Computed values

Task: estimate the DFT (LDA) result for a neutral Ge-on-Zn antisite (5-fold site) in Sr2Zn3SnGe4 in P-4m2 (30-atom cell).
Answer: electronic DOS in a window of about ±0.4 eV centered on the Fermi energy 0.276 states/eV per atom